compound & space group & case & theory & remark & result \\
\hline
Bi$_2$O$_2$(SO$_3$) & #1 & - & HSE & - & ΔE$_f$ -1.17 eV atom⁻¹ \\
Ag$_2$GaTe$_3$ (silver gallium telluride) & #9 & (22-1) face & r2SCAN+rVV10 & - & surface energy γ 0.43 J m-2 \\
ScIBr$_2$ & #12 & - & TASK & - & calculated E$_{gap}$ 3.32 eV \\
MgTi$_3$N$_4$ (magnesium titanium nitride) & #221 & - & r²SCAN & - & V/N 9.5 Å³ per atom \\
SrPd$_2$Ag$_3$ intermetallic & #191 & (20-21) face & r²SCAN & - & surface energy γ 1.02 J m-2 \\
TaBO4 & I41/amd & - & HSE & - & calculated E$_{gap}$ 5.26 eV \\
Fe$_4$Al$_3$ intermetallic & #1 & (01-3) face & r²SCAN & on the second side of (01−3), next to Al and Fe & r²SCAN barrier height E$_b$ for dissociative chemisorption of gaseous N$_2$ 0.59 eV; r2SCAN N$_2$* dissociation barrier 1.10 eV; r²SCAN transition state energy for dissociative chemisorption of N$_2$ 0.587 eV; E$_{FS}$(N$_2$ dissociation, adjacent fragments, r²SCAN) -1.09 eV \\
Fe$_{15}$Ir intermetallic & #221 & - & r²SCAN & - & bulk elastic modulus 186 GPa \\
Y$_6$Sb$_5$Se & #12 & - & r²SCAN & - & shear modulus 42 GPa; modulus of elasticity in tension 105 GPa \\
LuY$_7$Ni$_4$F$_{32}$ (lutetium yttrium nickel fluoride) & #8 & - & r2SCAN+U & - & bulk elastic modulus 85 GPa \\
Ba$_3$Al$_2$N$_4$ (barium aluminum nitride) & #52 & $\mathrm{H_{i}}$ & the study of a defect (r2SCAN+rVV10, against HSE06's band edges) & - & defect formation energy at mid-gap under the most favorable growth conditions 0.53 eV \\
CsHgTl$_3$ intermetallic & #107 & (001) face & r²SCAN & on the second side of (001), next to Cs and Tl & r²SCAN barrier height E$_b$ for dissociative chemisorption of gaseous H$_2$ 1.21 eV; E$_{FS}$(H$_2$ dissociation, adjacent fragments, r²SCAN) 0.78 eV; r²SCAN transition state energy for dissociative chemisorption of H$_2$ 1.21 eV \\